Task: estimate the r2SCANh result for KTiOF3 (#40).
Answer: ε_∞ 2.45, min. optical phonon freq. (Γ point) 93 cm^-1 and highest zone-centre vibrational frequency including the LO shift 968 cm^-1

In the lab, SiO2 (phase not stated) shows an electronic permittivity of 2.3 (square of refractive index).
Task: estimate the r²SCAN result for silica (#169).
Answer: ε_∞ 2.13, min. optical phonon freq. (Γ point) 21 cm^-1 and highest zone-centre vibrational frequency including the LO shift 1294 cm^-1

Task: estimate the r²SCAN result for Sr8Be2GeSi5O16(BO3)4 (P2).
Answer: ε_∞ 2.86, min. optical phonon freq. (Γ point) 79 cm^-1 and highest zone-centre vibrational frequency including the LO shift 1426 cm^-1

Q: What does r2SCANh give for Zn2Sn3O8 (#12)?
A: The ε_∞ is 3.74, the min. optical phonon freq. (Γ point) is 85 cm^-1 and the highest zone-centre vibrational frequency including the LO shift is 688 cm^-1.

Q: What does r²SCAN give for TiGeO4 (P21/c)?
A: The ε_∞ is 5.56, the min. optical phonon freq. (Γ point) is 67 cm^-1, the highest zone-centre vibrational frequency including the LO shift is 822 cm^-1, the lowest polar transverse optical phonon frequency ω_TO is 67 cm^-1 and the zero-frequency birefringence is 7.97.

Task: estimate the HSE06, on the structure from r2SCAN+U result for spinel ZnFe2O4 (Fd-3m).
Answer: ε_∞ 4.75

Task: estimate the r²SCAN result for ScAlCTe (#33).
Answer: ε_∞ 10.44, min. optical phonon freq. (Γ point) 67 cm^-1, highest zone-centre vibrational frequency including the LO shift 836 cm^-1 and average polar-mode frequency ⟨ω⟩ 133 cm^-1

Q: What does r²SCAN give for calcium perrhenate (#147)?
A: The ε_∞ is 2.77, the min. optical phonon freq. (Γ point) is 41 cm^-1 and the highest zone-centre vibrational frequency including the LO shift is 1027 cm^-1.

Task: estimate the HSE06 result for Ba2MgB6O12 (#148).
Answer: ε_∞ 2.72, min. optical phonon freq. (Γ point) 93 cm^-1 and highest zone-centre vibrational frequency including the LO shift 1565 cm^-1

Task: estimate the PBEsol+U result for trirutile Cr2WO6.
Answer: ε_∞ 6.90, min. optical phonon freq. (Γ point) 97 cm^-1, highest zone-centre vibrational frequency including the LO shift 843 cm^-1, lowest polar transverse optical phonon frequency ω_TO 244 cm^-1 and zero-frequency birefringence 0.22

Task: estimate the HSE06, on the structure from r2SCAN+U result for calcite-type FeBO3 (R-3c).
Answer: ε_∞ 4.42

Task: estimate the r²SCAN result for BeAl2HfN4 (#7).
Answer: ε_∞ 5.07, min. optical phonon freq. (Γ point) 118 cm^-1, highest zone-centre vibrational frequency including the LO shift 894 cm^-1 and average polar-mode frequency ⟨ω⟩ 405 cm^-1

Task: estimate the r²SCAN result for BaSeO3 (R3m).
Answer: ε_∞ 3.64, min. optical phonon freq. (Γ point) 101 cm^-1, highest zone-centre vibrational frequency including the LO shift 776 cm^-1 and average polar-mode frequency ⟨ω⟩ 111 cm^-1

Q: What does r2SCAN0 give for Ca2Hf3O8 (C2/m)?
A: The ε_∞ is 3.29, the min. optical phonon freq. (Γ point) is 93 cm^-1 and the highest zone-centre vibrational frequency including the LO shift is 696 cm^-1.

Task: estimate the r2SCANh result for Zn3ZrTi2N6 (#33).
Answer: ε_∞ 6.60, min. optical phonon freq. (Γ point) 58 cm^-1 and highest zone-centre vibrational frequency including the LO shift 816 cm^-1

In the lab, V2O5 (Pmmn) shows an electronic permittivity of 4.
Q: What does r2SCAN+U give for γ′-vanadium(V) oxide?
A: The ε_∞ is 4.94, the min. optical phonon freq. is 55 cm^-1, the highest zone-centre vibrational frequency including the LO shift is 1084 cm^-1, the maximum refractive index n over all polarization directions is 2.48 and the max. principal BEC of V is 8.45 e.

Q: What does HSE06, on the structure from r2SCAN+U+rVV10 give for Cu(BF4)F (#15)?
A: The ε_∞ is 2.00.

Task: estimate the r²SCAN result for Cu3Al13O26H10 (#166).
Answer: ε_∞ 3.51, min. optical phonon freq. (Γ point) 15 cm^-1, highest zone-centre vibrational frequency including the LO shift 2069 cm^-1 and average polar-mode frequency ⟨ω⟩ 278 cm^-1

Q: What does r2SCANh give for HgZn4Si5As10 (I-4)?
A: The ε_∞ is 10.81, the min. optical phonon freq. (Γ point) is 45 cm^-1 and the highest zone-centre vibrational frequency including the LO shift is 415 cm^-1.

Task: estimate the r2SCANh result for cesium aluminate (#227).
Answer: ε_∞ 3.01, min. optical phonon freq. (Γ point) 73 cm^-1 and highest zone-centre vibrational frequency including the LO shift 934 cm^-1

Q: What does r2SCANh give for Al11O15N (#1)?
A: The ε_∞ is 3.01, the min. optical phonon freq. (Γ point) is 210 cm^-1 and the highest zone-centre vibrational frequency including the LO shift is 993 cm^-1.

Task: estimate the r2SCAN+U result for TiWO5 (#85).
Answer: ε_∞ 4.81, min. optical phonon freq. (Γ point) 75 cm^-1, highest zone-centre vibrational frequency including the LO shift 1021 cm^-1, lowest polar transverse optical phonon frequency ω_TO 217 cm^-1 and zero-frequency birefringence 2.58

Task: estimate the HSE06, on the structure from r2SCAN+U result for NaBiFeNbO6 (#146).
Answer: ε_∞ 5.11

Q: What does HSE06, on the structure from r2SCAN give for Gd2Hf4O11 (#8)?
A: The ε_∞ is 4.20.

Task: estimate the r2SCANh result for TaBO4 (I41/amd).
Answer: ε_∞ 4.56, min. optical phonon freq. (Γ point) 165 cm^-1 and highest zone-centre vibrational frequency including the LO shift 1187 cm^-1

Task: estimate the HSE06 result for BiNbO4 (Pnna).
Answer: ε_∞ 5.07, min. optical phonon freq. (Γ point) 32 cm^-1 and highest zone-centre vibrational frequency including the LO shift 908 cm^-1

Q: What does r²SCAN give for Rb3As9P2 (#60)?
A: The ε_∞ is 5.24.

Task: estimate the r²SCAN result for bixbyite-type bismuth(III) oxide.
Answer: ε_∞ 6.58, min. optical phonon freq. -184 cm^-1 and highest zone-centre vibrational frequency including the LO shift 517 cm^-1

Q: What does r²SCAN give for aluminum titanate (#2)?
A: The ε_∞ is 3.82, the min. optical phonon freq. (Γ point) is 120 cm^-1, the highest zone-centre vibrational frequency including the LO shift is 949 cm^-1, the lowest polar transverse optical phonon frequency ω_TO is 143 cm^-1 and the zero-frequency birefringence is 1.32.

Task: estimate the r²SCAN result for NaInSe2 (#166).
Answer: ε_∞ 6.48

Q: What does HSE06 give for LuB3O6 (#194)?
A: The ε_∞ is 2.21, the min. optical phonon freq. (Γ point) is 18 cm^-1 and the highest zone-centre vibrational frequency including the LO shift is 1541 cm^-1.

Task: estimate the r²SCAN result for ZnCN2 (R-3m).
Answer: ε_∞ 4.49, min. optical phonon freq. (Γ point) 175 cm^-1 and highest zone-centre vibrational frequency including the LO shift 2247 cm^-1